{"formula": "(101) surface of α-cristobalite SiO2 with 4.9 Q³ silanols/nm²", "case": "band of the Si-O stretch of OH bonded to Si (mixed with the motion of the slab's own bonds; 2 modes per cell) at the reacting site after the step O-H* + Si(nPr)Cl3 → O-Si(nPr)Cl2* + HCl, cell covering 1.6 square nanometres", "xc": "GGA-PBEsol", "remark": "the product may have lower forms", "mean length of the stretching bonds [Å]": 1.626}
{"formula": "Ru(0001) with no preadsorbed species", "case": "band of the C-H stretch of CH3 bonded to N (mixed with the antisymmetric C-H stretch of CH3 bonded to N; the 3rd highest in wavenumber of 7 such; one mode per cell) at the reacting site after the step Ta(NMe2)5 → Ta(NMe2)4* + NMe2*, cell covering 1.0 square nanometres", "xc": "GGA-PBEsol", "remark": "another conformer than in r2SCAN+rVV10; the product may have lower forms", "mean length of the stretching bonds [Å]": 1.113}
{"formula": "H-passivated Si(100)-2×1 surface made up of H–Si–Si–H dimers", "case": "band of the C-H stretch of CH bonded to two C and Ru (4 modes per cell) at the reacting site after the step Si-H* + Ru(EtCp)(dmpd) → Si-Ru(EtCp)* + Hdmpd (dmpd = 2,4-dimethylpentadienyl), cell covering 1.2 square nanometres", "xc": "r2SCAN+rVV10", "remark": "the product may have lower forms", "mean length of the stretching bonds [Å]": 1.081, "Cartesian force constant between the bond's two atoms (along the bond) [eV/Å²]": 33.8}
{"formula": "β-Si3N4(0001) with NH2 and NH coverages of 6.0 and 6.0 nm⁻²", "case": "band of the C-C stretch of CH3 bonded to C (mixed with the N-C stretch of CH2 bonded to C and N; Si-N stretch of NH bonded to Hf and Si; the lower in wavenumber of 2 such; 2 modes per cell) at the reacting site after the step N-H* + Hf(NEtMe)4 → N-Hf(NEtMe)3* + HNEtMe, cell covering 1.5 square nanometres", "xc": "r2SCAN+rVV10", "remark": "the product may have lower forms", "mean length of the stretching bonds [Å]": 1.528, "Cartesian force constant between the bond's two atoms (along the bond) [eV/Å²]": 17.1, "share of the named motion in the band [%]": 22}
{"formula": "hydroxylated monoclinic HfO2(-111), with 2.3 terminal OH and 2.3 bridging OH per nm²", "case": "band of the Hf-O stretch of OH bonded to two Hf (mixed with the bend of OH bonded to two Hf; antisymmetric Hf-O stretch of O bonded to four Hf; the higher in wavenumber of 2 such; one mode per cell) at the reacting site after the step O-HfCl3* + H2O → O-HfCl2(OH)* + HCl (earlier: HfCl4 binds at O-H and loses Cl as HCl), 1.3 nm² cell", "xc": "GGA-PBEsol", "remark": "the product may have lower forms", "mean length of the stretching bonds [Å]": 2.058}